compound	system	theory	remark	result
gas-phase reaction CH2CHCHCHCCH → CH2CHCCCCH + H2	-	RPBE//PBE0-D3(BJ)	not checked against measurements	enthalpy change for the reaction at 298 K 145.3 kJ mol⁻¹
α-cristobalite SiO2(101) with 4.9 NH2 per nm²	full inhibitor layer of butanethiol (bound by BuSH + NH2* → C4H9S* + NH3), 1.63 nm² cell, 4.9 molecules per nm²	r2SCAN+rVV10	this method missed its lab check on layers' densities and losses; the slab has a lower form; this layer may not form	mean reaction energy, ΔE$_{rxn}$, per molecule -0.21 eV; reaction energy for re-adsorption of the most weakly bound molecule -0.26 eV